DFT results

cubic BaSnO3 in Pm-3m
functional: rigid-ion Morse (force field)
highest zone-centre vibration of the computed cell: 817.6 cm⁻¹